Calculated properties

- gamma-Ge3N4 (Fd-3m, No. 227), Al-for-Ge substitution (Al_Ge) (4-fold site), 1 in 12: DFT (PBE) (remark: doubtful: it includes the strain energy of another functional's geometry) substitutional energy -1.14 eV
- Cu3TeS3Cl (R3m, No. 160), O-for-Cl substitution (O_Cl), under +0.8% of biaxial strain in the (0001) plane, 1 in 4: r2SCAN+rVV10 (remark: doubtful: it includes the strain energy of another functional's geometry) substitutional energy 0.87 eV
- ordered Si1.5Ge0.5C (P21, No. 4), P-for-C substitution (P_C) (site 1 of 2), 1 in 8: PET-OMat-S (machine-learned potential) substitutional energy 0.19 eV
- BaMn2Sb2 (I4/mmm, No. 139), K-for-Ba substitution (K_Ba), 1 in 5: DFT (PBE) (remark: doubtful: it includes the strain energy of another functional's geometry) substitutional energy 1.49 eV
- NbMo3S8 (Pmm2, No. 25), Bi-for-Mo substitution (Bi_Mo) (site 1 of 3), 1 in 6: DFT (LDA) (remark: doubtful: it includes the strain energy of another functional's geometry) substitutional energy 6.17 eV
- PtAs2 (Pa-3), Ir substituting for Pt, 1 in 8: MACE-MPA-0+D3(BJ) (machine-learned potential) substitutional energy 0.52 eV
- Ti8N5 (P-4m2, No. 115), C-for-N substitution (C_N) (site 2 of 4), 1 in 10: DFT (r2SCAN) substitutional energy 1.94 eV
- Zn2TiO4 (P4322, No. 95), Sb-for-Ti substitution (Sb_Ti), 1 in 4: DFT (LDA) (remark: doubtful: it includes the strain energy of another functional's geometry) substitutional energy 6.98 eV